Calculated properties

| Crystal | Symmetry | Method | Result |
|---|---|---|---|
| LuPa9 | P4/nmm | PBEsol | ΔH_f 0.05 eV per atom |
| La2O2ICl | P4mm, #99 | r²SCAN | net spin moment 0.00 Bohr magnetons per atom |